When a Zn atom (neighbours O at 1.86, 1.88 and 1.89 Å; nearest metal Zn at 2.98 Å; 2.13 Å from the defect) at an O vacancy (charge +2; the missing O was bonded to 4 Zn; nearest metals Zn at 1.8 Å, Zn at 2.1 Å, Zn at 2.4 Å, Zn at 2.5 Å and Ga at 3.0 Å) in non-crystalline Ga-Zn oxide of metal composition Ga:Zn = 1:1 is calculated with LAK on r²SCAN geometries (remark: such values missed their lab check; a learned potential made the glass), the C_Q(⁶⁷Zn) is 55.9 MHz and the EFG tensor asymmetry is 0.32.
We ran DFT-r2SCAN on self-trapped holes (a peroxide at charge +2) in amorphous In-Zn oxide (In:Zn = 5:1) (averaged over sites at the valence band maximum) (remark: a learned potential made the glass; not checked against measurements, and a related check on crystals missed) and found that its E_c − ε(2+/0) is 0.83 eV and its ε(2+/0) − E_v is 0.08 eV.
When vacancy-assisted iridium migration in platinum dialuminide [Fm-3m] (Al-site substitutional–vacancy pair, vacancy also on the Al site) is calculated with DFT-r2SCAN, the Bader charge on Ir at the saddle point is -2.17 e, the transition-state iridium magnetic moment is 0 Bohr magnetons, the relaxation volume at the saddle point is -12.6 Å^3, the closest Ir-Al contact in the saddle-point configuration is 2.41 Å and the closest Ir-Pt contact in the saddle-point configuration is 2.87 Å.
We ran PBEsol ΔSCF on r²SCAN geometries on Si on Ge's site next to interstitial Li in diamond-cubic Ge [Fd-3m] (at the measured lattice, charge +1, atom: Li with 9 Ge at 2.53 to 2.85 Å and 1 Si at 2.86 Å, part of the defect) (remark: such values missed their lab check, which had only other elements; one k-point can split like atoms by about 0.3 eV) and found that its Li 1s BE shift referenced to the Li_i defect with charge +1 is -0.02 eV.
When the aqueous cleavage of the Si-O bond of Si(OH)2F-OH by water (helped by H3PO4) (3 further explicit waters, etchant at 1 mol/L, associative path) is calculated with r²SCAN-D4/SMD//B3LYP-D4 (remark: this method missed its lab check), the ΔG(isolated reactants → Si–O cleavage TS4) at 25 °C is 45.0 kJ/mol and the relative Gibbs energy of the post-reaction complex (25 °C, separated reactants as zero) is 8.7 kJ/mol.
We ran r²SCAN+rVV10 on the reaction Si-CH3 + CH3OH → Si-OCH3 + CH4 of one molecule with one Si-CH3 bond in organosilicate glass (SiCOH) with one methyl group to each Si (modelled as Si22C22O33H66) (at one 1.85 Å bond picked for a low product, with the attacked Si bonded to 3 O and 1 C, and the leaving C to 3 H and 1 Si at angles of 111°, 111° and 112° to the bond, in the product) (remark: the glass is a bond-switching model) and found that its separation between the Si under attack and the incoming molecule's O is 1.62 Å.
We ran RPBE//r²SCAN+rVV10 on the reaction 1/2 Cl2(g) → Cl(surface) on Cl/Si(111), coverage 15.6 Cl nm⁻², adsorbed on the clean 2×2 adatom/rest-atom reconstruction (1.53 nm^2 surface supercell) (remark: r2SCAN+rVV10 missed its lab check on metals; a rebuilt layer, which a real surface needn't reach) and found that its ΔE_r averaged over coverage from 0 to this value is -1.59 eV and its avg. reaction energy, initial coverage 11.7 nm⁻², final coverage as stated is -0.76 eV.
We ran LAK on r²SCAN geometries on an O atom (bonded to 3 Ga at 1.82 to 1.95 Å) in glassy Ga2O3 (undefected host, quenched structure no. 7) (remark: such values missed their lab check; a learned potential made the glass) and found that its ¹⁷O QCC (C_Q) is 5.88 MHz.
We ran rev-vdW-DF2 on the elementary reaction cyclo[CH2CH2CH2CH2CH2]_ads → cyclo[CH2CH2CH2CH2CH]_ads + H_ads over Al-terminated D023-type ZrAl3(110) (remark: this method missed its lab check) and found that its reaction barrier measured from the adsorbed reactant is 1.28 eV and its TS energy vs. gas-phase reactant is 0.88 eV.
We ran DFT-PBEsol on wz-ZnS with a cation-site Cd concentration of 16.7% (0 GPa, one Zn40Cd8S48 quasirandom supercell, spatially uniform +P to −P switching through P6_3/mmc) (remark: the same calculation in r2SCAN+rVV10 missed its lab check; real films switch at far lower fields) and found that its intrinsic switching field from the maximum slope of the energy path, forward is 36.6 MV/cm and its intrinsic coercive field from the maximum slope of the switching path, backward is 36.6 MV/cm.
When the reaction Al(Me-amd)(CH3)2* → Al(Me-amd)(CH3)* + CH3* on Al/Cu-terminated η2-CuAl(001) (axes b < c < a) (Me-amd: N,N'-dimethylacetamidinate) is calculated with harmonic transition-state theory on RPBE//rev-vdW-DF2, the log₁₀ of the forward rate constant k_f (s⁻¹) at 200 °C is 12.1, the log₁₀ of the forward rate constant k_f (s⁻¹) at 300 °C is 12.4, the log₁₀ of the forward rate constant k_f (s⁻¹) at 400 °C is 12.6, the log10(k_rev/s⁻¹) at 300 °C, per site at unit coverages is 4.2 and the log10 of the reaction probability per gas-surface collision at 300 °C is -8.5.
We ran r²SCAN + one-dimensional multiphonon theory with HSE06 coupling on Ag on Zr's site in monoclinic ZrO2 [P21/c] (net spin 1 μB at charge -2 and 0 μB at charge -3) (remark: such values missed their lab check badly, and real capture can be far faster) and found that its σ_n (direct multiphonon, 300 K, q = -2) is 1.6e-21 cm².
We ran DFT-HSE06 on the (V_Ga + Be_Ga) complex in gallium nitride (charge -1, spin 3/2, about C1 symmetry, nucleus: Ga with 4 N at 1.93 to 1.96 Å, 4.75 Å from the atom with the most spin) (remark: the isotropic part lacks core polarization) and found that its principal value of A(⁶⁹Ga) closest to zero is -31.9 MHz, its ⁶⁹Ga A-tensor eigenvalue of intermediate magnitude is -32.8 MHz and its principal value of A(⁶⁹Ga) with the greatest magnitude is -33.4 MHz.
When the (W_In + C_O) complex in bixbyite indium oxide (charge +3, on the In site with 6 O at 2.13 to 2.23 Å, atom: O with 1 C at 1.53 Å, 1 W at 2.01 Å and 1 In at 2.47 Å, 1.5 Å from the defect) is calculated with DFT-r2SCAN, the ground-state partial charge on oxygen from Bader analysis is -1.08 e and the defect-induced change in the Bader charge on oxygen is 0.21 e.
When amorphous indium gallium zinc oxide (In:Ga:Zn = 4:1:1 in atomic ratio) with interstitial oxygen (site whose relaxed q = 0 state is a peroxy group, bonds in Å: first O to Zn 2.01, In 2.21 and In 2.65, second O to In 2.20 and 2.26) is calculated with DD-PBE0 (remark: a learned potential made the glass; not checked against measurements, and a related check on crystals missed; one site in one model; includes a lasting rearrangement of the glass), the E_c − ε(0/2-) is 0.74 eV.
We ran r²SCAN on r²SCAN+rVV10 geometries on an F atom (in F4S; bonded to S, and to La of the surface; F-S 1.58 Å, F-surface La 3.00 Å) of reacted SF6 (split into F4S (on La) and 2 × F (on La)) on pristine hexagonal La2O3(0001) (surface concentration Γ = 0.83 nm⁻²) (remark: other products may be lower; a little less sure, as it converged slowly) and found that its Bader charge on core-ionised F, counting the hole's positive charge is 0.03 e and its ΔN_Bader of the adsorbate (core-hole state minus ground state, overestimates charge transfer) is 0.15.
We ran HSE06//r²SCAN+rVV10 on the reaction HF(g) → HF(surface, split or whole) on diamond(100)-(2×1), with one H on each dimer atom, after adsorbing 3.0 HF per nm² (1.01 nm² cell) (remark: r2SCAN+rVV10 missed its lab check on metals; a rebuilt layer, which a real surface needn't reach) and found that its ΔE_r averaged over coverage from 0 to this value is 0.23 eV and its avg. reaction energy, initial coverage 2.0 nm⁻², final coverage as stated is -0.34 eV.
We ran RPBE//r²SCAN+rVV10 on the etch step *ZnBr + HBr(g) → *ZnBr-Br + H (on 1 S), where Br is shared with Zn (HBr splitting its H-Br bond; once the site has reacted with 1 HBr) on clean zb ZnS(110) slab (1.22 nm^2 surface supercell) (remark: not checked against measurements; a higher saddle may lie on the way; the saddle covers only a later part of the step) and found that its energy barrier from the start of the reaction path is 0.35 eV and its transition state energy with respect to the separated reactants is -0.02 eV.
We ran DFT-r2SCAN on an O atom (bonded to 1 Ga and 2 Zn; 2.79 Å from the defect) at an O vacancy (charge +2; the missing O was bonded to 1 Ga and 3 Zn; nearest metals Zn at 2.3 Å, Zn at 2.4 Å, Zn at 2.5 Å, Ga at 3.1 Å and Zn at 3.4 Å) in amorphous Ga-Zn oxide (Ga:Zn = 1:5) (remark: such values missed their lab check; a learned potential made the glass; includes a lasting rearrangement of the glass) and found that its ¹⁷O QCC (C_Q) is 5.85 MHz and its EFG tensor asymmetry is 0.38.
We ran r²SCAN on r²SCAN+rVV10 geometries on R3m γ-InSe with 6.25% As_Se (As concentration 1.1×10²¹ cm⁻³) (bulk layered crystal, periodic neutral dopants, site beside 3 In (lower half of its layer, along z), undoped r2SCAN+rVV10 lattice, site symmetry 3m, no SOC) (remark: not checked against measurements; another form is close in energy, and other methods may prefer it) and found that its valence band maximum relative to the Fermi level is 0.334 eV and its CBM position above E_F is 1.012 eV.
We ran LAK on r²SCAN geometries on a Zn atom (bonded to 4 O at 1.90 to 2.20 Å) in amorphous In-Ga-Zn-O (In:Ga:Zn = 1:1:2) (undefected host, quenched structure no. 8) (remark: such values missed their lab check; a learned potential made the glass; the sign means little, as η is near 1) and found that its C_Q(⁶⁷Zn) is 29.0 MHz.
We ran HSE06 ΔSCF on a Zr atom (bonded to 7 O at 2.08 to 2.23 Å; 2.2 Å from the defect's centre; 4.0 Å into the amorphous ZrO2 from the interface) at an O vacancy (charge +2; 4.1 Å into the amorphous ZrO2 from the interface) in a stack of a-ZrO2-coated a-Al2O3 (remark: atoms' shifts narrowly missed their lab check; one small model of the interface; includes a wider rearrangement of the stack) and found that its Zr 3d binding energy shift with respect to the same atom without the defect is 0.51 eV.
When Cr on Zn's site in MgZnSe2 [P-4m2] (an ordered alloy) is calculated with DD-RSH-CAM (remark: this method missed its lab check on levels), the luminescence band width at 300 K for capture of an electron by the defect with charge +1 is 0.40 eV.
We ran r²SCAN + transition-state theory on H interstitial in amorphous In-Hf-O (In:Hf = 5:1) (average over sites) (remark: a learned potential made the glass; not checked against measurements; in r2SCAN it would probably ionise first at some sites) and found that its lg(k/s⁻¹) for the lowest-barrier H jump from metal to metal at 100 °C in charge state -1 is 1.4, its lg(k/s⁻¹) for the lowest-barrier H jump from metal to metal at 250 °C in charge state -1 is 4.8 and its lg(k/s⁻¹) for the lowest-barrier H jump from metal to metal at 400 °C in charge state -1 is 6.7.
We ran rev-vdW-DF2 on SiH2CH3 adsorbed on Si-terminated MnP-type RhSi(011) (axes b < a < c) precovered with 8.8 CH3 per nm² (cell cross-section 1.58 nm^2) (remark: the layer rearranges into a lower form than its reference; the search may have missed a lower arrangement of the layer) and found that its net Bader charge of the adsorbate is 0.23 e, its adsorption-induced work function change is -0.12 eV and its highest adsorbate normal-mode frequency (harmonic approximation) is 3052 1/cm.
We ran r²SCAN-D4//ωB97X-D3(BJ) on the gas-phase ligand exchange Co(CH2CHCH2)(CO)3 + Al(C2H5)3 → Co(C2H5)(CO)3 + Al(CH2CHCH2)(C2H5)2 (remark: not checked against measurements; a lower saddle may exist) and found that its enthalpy change at 298 K from the separated reactants to the singlet activated complex of step 1 of 2 is 67.3 kJ/mol.
When the etch step (*N)3SiF + HF(g) + HF(g) → (*N)2SiF2 + *NH + HF(g) (HF breaking the Si-N back bond, with a second HF as the proton's relay) on amorphous Si3N4 with 4.3 NH2 and 4.3 NH per nm² (at the Si that starts bonded to F at 1.61, N at 1.74, N at 1.74 and N at 1.75 Å, whose 1.74 Å bond breaks, 1.16 nm² cell) is calculated with r²SCAN+rVV10 (remark: one patch of a glass that a learned potential made; one site of one small amorphous model; the surface is metastable, as it has a lower form), the ΔE_ZPE of the transition state vs. separated reactants is 0.18 eV.
We ran LAK with a full core hole on r²SCAN geometries on an O atom (neighbours Zn at 1.89 Å (which has 3 O), Zn at 2.07 Å (4 O), In at 2.29 Å (6 O), In at 2.32 Å (5 O); 2.3 Å from the defect) at an O vacancy (charge 0; the missing O was bonded to 5 Zn; nearest metals Zn at 1.7 Å, Zn at 1.8 Å, Zn at 2.0 Å, Zn at 2.1 Å and Zn at 2.5 Å) in non-crystalline In-Zn oxide of metal composition In:Zn = 1:2 (1 eV line broadening, absolute energy scale set by the measured peak of ZnO) (remark: not checked against measurements; a learned potential made the glass; it may ionize in a larger cell) and found that its O K-edge σ_abs at peak 1 of 3 is 1.17 Mb, its O K-edge absorption cross section at the 2nd of 3 peaks is 0.54 Mb and its peak absorption cross section σ_peak at the oxygen K edge (3rd peak out of 3) is 0.50 Mb.
When a single Ga atom adsorbed on Pt(100) is calculated with r²SCAN+rVV10, the minimum adatom–Pt distance at the TS of the lowest-barrier hop is 2.40 Å, the height above the topmost atom of the clean surface at the saddle point of the lowest-barrier hop is 1.98 Å, the q_Bader(TS), lowest-barrier hop is 0.62 e and the magnitude of the Hirshfeld atomic spin population N↑ − N↓ of the adatom at the easiest hop's saddle point is 0.00 Bohr magnetons.
We ran r²SCAN+rVV10 on a gain peak (mostly the bend of OH bonded to two Al and Ti; the lower in wavenumber of 2 such) in the infrared difference spectrum (after less before, reacting groups only, field normal to the surface, 20 cm-1 line width) of the step O-SiMe3* + TiCl4 → O-TiCl3* + SiMe3Cl (earlier: SiMe3(NMe2) binds at O-H and loses NMe2 as HNMe2) on hydroxylated α-Al2O3(0001) (15.3 bridging OH/nm²) (supercell cross-section 1.4 nm²) (remark: such values missed their lab check in r2SCAN+rVV10; the product may have lower forms) and found that its ω_harm is 1097 1/cm.
When a Zn atom (bonded to 4 O; 3.57 Å from the defect) at interstitial H (charge -1; as H on metal; nearest metals Zn at 1.7 Å, In at 1.9 Å, Zn at 2.7 Å, Zn at 2.8 Å and Zn at 3.0 Å) in non-crystalline In-Zn oxide of metal composition In:Zn = 1:5 is calculated with DFT-r2SCAN (remark: not checked against measurements; a learned potential made the glass; usually not the lowest form at this charge; includes a lasting rearrangement of the glass; without the cell's charged background, about 0.2 eV higher per unit of positive charge; with the core hole its sign may differ), the initial-state Zn 1s core-level shift (CLS) from the mean Zn binding energy in the defect-free film is 0.31 eV and the ΔE_B(Zn 1s, initial state) with respect to the same site in the defect-free cell is 0.08 eV.
When Al/H co-doped Hf0.5Zr0.5O2 (antipolar o-phase, Pbca, 3.12% Al on cation sites, 1.56% H on anion sites) (σ = 0, single SQS configuration, Zr16Hf15AlO63H) is calculated with DFT-r2SCAN (remark: not checked against measurements), the calculated bandgap energy (counting any defect levels) is 4.37 eV.